Simulation summary

We ran ωB97X-D3(BJ) on the product complex for the gas-phase ligand-exchange reaction Ni(CH₂CHCH₂)₂ + AlH₃ → NiH(CH₂CHCH₂) + AlH₂(CH₂CHCH₂) (spin-zero state) and found that its molar entropy at 298 K and 1 bar referenced to the isolated reactants is -129.9 J/(mol K), its Ni–Al distance for the extra bond between the two reactants is 2.33 Å, its Ni-Al Mayer bond order (extra bond between the reactants) is 0.47, its Ni–H distance for the extra bond between the two reactants is 1.57 Å, its Ni-H Mayer bond order (extra bond between the reactants) is 0.43 and its Hirshfeld charge of the first reactant fragment is -0.06 e. We ran ωB97X-D3(BJ) on an intermediate of the gas-phase ligand exchange Ru(EtCp)(dmpd) + AlH3 → RuH(EtCp) + AlH2(dmpd) (singlet, with both the old and the new bonds; dmpd: 2,4-dimethylpentadienyl) and found that its molar entropy at 298 K and 1 bar referenced to the isolated reactants is -165.9 J/(mol K), its Ru–Al distance for the extra bond between the two reactants is 2.41 Å, its Ru-Al Mayer bond order (extra bond between the reactants) is 0.54, its Ru–H distance for the extra bond between the two reactants is 1.65 Å, its Ru-H Mayer bond order (extra bond between the reactants) is 0.48 and its Hirshfeld charge of the first reactant fragment is -0.01 e. We ran ωB97X-D3(BJ) on an intermediate of the gas-phase ligand exchange NbCl5 + Al(C2H5)3 → Nb(C2H5)Cl4 + Al(C2H5)2Cl (singlet, with both the old and the new bonds) and found that its molar entropy at 298 K and 1 bar referenced to the isolated reactants is -203.7 J/(mol K), its Nb–H distance for the extra bond between the two reactants is 2.17 Å, its Nb-H Mayer bond order (extra bond between the reactants) is 0.15 and its Hirshfeld charge of the first reactant fragment is 0.05 e. We ran ωB97X-D3(BJ) on the post-reactive complex in the gas-phase abstraction reaction of H atoms with TaI₅ to give TaI₄ and HI (2S+1 = 2) and found that its molar entropy at 298 K and 1 bar referenced to the isolated reactants is -77.6 J/(mol K), its Hirshfeld charge of the first reactant fragment is -0.08 e and its α minus β electron population on the first reactant's atoms is 1.00. We ran ωB97X-D3(BJ) on the product complex of the gas-phase silylation Ru(acac)2(CO)2 + Si2H6 → Ru(SiH3)(acac)(CO)2 + SiH3OC(CH3)(CHC(CH3)(O)) (singlet; acac: acetylacetonate) and found that its molar entropy at 298 K and 1 bar referenced to the isolated reactants is -167.6 J/(mol K) and its Hirshfeld charge of the first reactant fragment is 0.02 e. When the reactant complex of the gas-phase ligand exchange MoCl5 + SiH(CH3)3 → MoHCl4 + SiCl(CH3)3 (doublet) is calculated with ωB97X-D3(BJ), the molar entropy at 298 K and 1 bar referenced to the isolated reactants is -161.4 J/(mol K), the Mo–Si distance for the extra bond between the two reactants is 3.39 Å, the Mo-Si Mayer bond order (extra bond between the reactants) is 0.15, the Hirshfeld charge of the first reactant fragment is -0.14 e and the α minus β electron population on the first reactant's atoms is 1.00. When the product complex of the gas-phase ligand exchange Al(CH3CH(CH3)O)(CH3)2 + AlCl3 → Al(CH3CH(CH3)O)(CH3)Cl + Al(CH3)Cl2 (singlet) is calculated with ωB97X-D3(BJ), the molar entropy at 298 K and 1 bar referenced to the isolated reactants is -201.3 J/(mol K), the Al–Cl distance for the extra bond between the two reactants is 2.30 Å, the Al-Cl Mayer bond order (extra bond between the reactants) is 0.64, the O–Al distance for the extra bond between the two reactants is 1.82 Å, the O-Al Mayer bond order (extra bond between the reactants) is 0.69 and the Hirshfeld charge of the first reactant fragment is 0.11 e. We ran ωB97X-D3(BJ) on the reactant complex of the gas-phase reaction SiCl3(CH2CH2CH3) + Si(O)(OSiH3)3 → SiCl3(CH2CHCH3) + Si(OH)(OSiH3)3 (doublet; second reactant: a molecular model of a non-bridging oxygen, which is an Si-O radical; surface modeled: silica) and found that its molar entropy at 298 K and 1 bar referenced to the isolated reactants is -205.9 J/(mol K), its Hirshfeld charge of the first reactant fragment is 0.11 e and its α minus β electron population on the first reactant's atoms is 0.04. When the reactant complex of the gas-phase abstraction Cu(iPr-amd) + CH3 → Cu(CH3CH(CH3)NC(CH3)NC(CH3)CH3) + CH4 (doublet; iPr-amd: N,N'-diisopropylacetamidinate) is calculated with ωB97X-D3(BJ), the molar entropy at 298 K and 1 bar referenced to the isolated reactants is -150.3 J/(mol K), the Cu–C distance for the extra bond between the two reactants is 1.92 Å, the Cu-C Mayer bond order (extra bond between the reactants) is 1.02, the Hirshfeld charge of the first reactant fragment is 0.30 e and the α minus β electron population on the first reactant's atoms is 0.89. We ran ωB97X-D3(BJ) on the product complex for the gas-phase ligand-exchange reaction MoO₂Cl₂ + Al(CH₃)₃ → MoO₂(CH₃)Cl + Al(CH₃)₂Cl (spin-zero state) and found that its molar entropy at 298 K and 1 bar referenced to the isolated reactants is -175.9 J/(mol K), its O–Al distance for the extra bond between the two reactants is 1.89 Å, its O-Al Mayer bond order (extra bond between the reactants) is 0.56 and its Hirshfeld charge of the first reactant fragment is -0.03 e. We ran ωB97X-D3(BJ) on the product complex of the gas-phase reaction Si(OCH3)3(CH2CH2CH3) + Si(OH)(NH2)3 → Si(NH2)3(OSi(OCH3)2(CH2CH2CH3)) + CH3OH (singlet; second reactant: a molecular model of a silanol on nitride; surface modeled: silicon nitride) and found that its molar entropy at 298 K and 1 bar referenced to the isolated reactants is -183.6 J/(mol K) and its Hirshfeld charge of the first reactant fragment is -0.02 e. We ran ωB97X-D3(BJ) on the product complex for the gas-phase ligand-exchange reaction Al(CH₃)₂Cl + Zn(C₂H₅)₂ → Al(C₂H₅)(CH₃)Cl + Zn(C₂H₅)(CH₃) (spin-zero state) and found that its molar entropy at 298 K and 1 bar referenced to the isolated reactants is -181.1 J/(mol K), its Cl–Zn distance for the extra bond between the two reactants is 2.46 Å, its Cl-Zn Mayer bond order (extra bond between the reactants) is 0.43 and its Hirshfeld charge of the first reactant fragment is -0.07 e. We ran ωB97X-D3(BJ) on the product complex for the gas-phase ligand-exchange reaction Rh(CH₂CHCH₂)₃ + AlH₃ → RhH(CH₂CHCH₂)₂ + AlH₂(CH₂CHCH₂) (spin-zero state) and found that its molar entropy at 298 K and 1 bar referenced to the isolated reactants is -137.3 J/(mol K), its Rh–Al distance for the extra bond between the two reactants is 2.44 Å, its Rh-Al Mayer bond order (extra bond between the reactants) is 0.50, its Rh–H distance for the extra bond between the two reactants is 1.68 Å, its Rh-H Mayer bond order (extra bond between the reactants) is 0.46 and its Hirshfeld charge of the first reactant fragment is 0.03 e. We ran ωB97X-D3(BJ) on the product complex that precedes separation into CH₃OH and SiCl(OSiH₃)₃ in the vapor-phase HCl + Si(OCH₃)(OSiH₃)₃ reaction (singlet; second reactant: a molecular model of a methoxy group; surface modeled: silica) and found that its molar entropy at 298 K and 1 bar referenced to the isolated reactants is -146.5 J/(mol K) and its Hirshfeld charge of the first reactant fragment is 0.05 e. We ran ωB97X-D3(BJ) on an intermediate of the gas-phase abstraction RhCl3 + CH3 → RhCl2 + CH3Cl (doublet, with both the old and the new bonds) (remark: a ground state's spin is unsure) and found that its molar entropy at 298 K and 1 bar referenced to the isolated reactants is -134.7 J/(mol K). When the product complex of the gas-phase protolysis Ir(EtCp)(chd) + HI → Ir(chd)I + EtCpH (singlet; EtCpH: 1-ethylcyclopentadiene, chd: 1,3-cyclohexadiene) is calculated with ωB97X-D3(BJ), the molar entropy at 298 K and 1 bar referenced to the isolated reactants is -164.7 J/(mol K) and the Hirshfeld charge of the first reactant fragment is 0.19 e. When an intermediate of the gas-phase protolysis Pt(MeCp)(CH3)3 + HCOOH → Pt(HCOO)(MeCp)(CH3)2 + CH4 (singlet, whose only reacting bonds are the old Pt-C and the new H-C) is calculated with ωB97X-D3(BJ), the molar entropy at 298 K and 1 bar referenced to the isolated reactants is -167.7 J/(mol K), the Pt–H distance for the extra bond between the two reactants is 1.90 Å, the Pt-H Mayer bond order (extra bond between the reactants) is 0.19 and the Hirshfeld charge of the first reactant fragment is 0.62 e. We ran ωB97X-D3(BJ) on the reactant complex of the gas-phase reaction HfCpCl3 + HOSiH2OSiH2OH → Hf(OSiH2OSiH2OH)CpCl2 + HCl (singlet; second reactant: a molecular model of a pair of neighbouring silanols; surface modeled: silica) and found that its molar entropy at 298 K and 1 bar referenced to the isolated reactants is -234.1 J/(mol K), its Hf–O distance for the extra bond between the two reactants is 2.34 Å, its Hf-O Mayer bond order (extra bond between the reactants) is 0.34 and its Hirshfeld charge of the first reactant fragment is -0.21 e. We ran ωB97X-D3(BJ) on the product complex of the gas-phase ligand exchange SiH2Cl2 + AlH3 → SiH3Cl + AlH2Cl (singlet) and found that its molar entropy at 298 K and 1 bar referenced to the isolated reactants is -125.5 J/(mol K), its Cl–Al distance for the extra bond between the two reactants is 2.49 Å, its Cl-Al Mayer bond order (extra bond between the reactants) is 0.37 and its Hirshfeld charge of the first reactant fragment is 0.03 e. We ran ωB97X-D3(BJ) on the reactant complex of the gas-phase reaction Mo(cyclo[CH2CHCHCHCHCHCH])(CO)2 + Si(OH)(NH2)3 → MoH(cyclo[CH2CHCHCHCHCHCH])(OSi(NH2)3)(CO)2 (singlet; second reactant: a molecular model of a silanol on nitride; surface modeled: silicon nitride) and found that its molar entropy at 298 K and 1 bar referenced to the isolated reactants is -198.9 J/(mol K), its Mo–N distance for the extra bond between the two reactants is 2.31 Å, its Mo-N Mayer bond order (extra bond between the reactants) is 0.38 and its Hirshfeld charge of the first reactant fragment is -0.17 e. When the reactant complex of the gas-phase abstraction Ni(tmeda)Cl2 + CH3 → Ni(CH3N(CH3)CH2CHN(CH3)CH3)Cl2 + CH4 (doublet; tmeda: tetramethylethylenediamine) is calculated with ωB97X-D3(BJ) (remark: spin-contaminated), the molar entropy at 298 K and 1 bar referenced to the isolated reactants is -128.8 J/(mol K), the Ni–C distance for the extra bond between the two reactants is 1.96 Å, the Ni-C Mayer bond order (extra bond between the reactants) is 0.84, the Hirshfeld charge of the first reactant fragment is -0.08 e and the α minus β electron population on the first reactant's atoms is 1.31. When the reactant complex of the gas-phase reaction Al(CH3CH(CH3)O)(CH3)2 + Si(OH)(OSiH3)3 → Al(CH3)2(OH) + Si(OSiH3)3(OCH(CH3)2) (singlet; second reactant: a molecular model of a lone silanol; surface modeled: silica) is calculated with ωB97X-D3(BJ), the molar entropy at 298 K and 1 bar referenced to the isolated reactants is -247.1 J/(mol K) and the Hirshfeld charge of the first reactant fragment is -0.17 e. We ran ωB97X-D3(BJ) on the reactant complex of the gas-phase reaction HfCp2Cl2 + cyclo[OSiH2OSiH2OSiH2] → Hf(OSiH2OSiH2OSiH2Cl)Cp2Cl (singlet; second reactant: a molecular model of a siloxane ring of three Si; surface modeled: silica) and found that its molar entropy at 298 K and 1 bar referenced to the isolated reactants is -176.5 J/(mol K) and its Hirshfeld charge of the first reactant fragment is 0.10 e. When the reactant-side complex on the gas-phase abstraction pathway from WOF₄ + H to WOF₃ + HF (2S+1 = 2) is calculated with ωB97X-D3(BJ), the molar entropy at 298 K and 1 bar referenced to the isolated reactants is -44.0 J/(mol K), the Hirshfeld charge of the first reactant fragment is 0.00 e and the α minus β electron population on the first reactant's atoms is 0.01.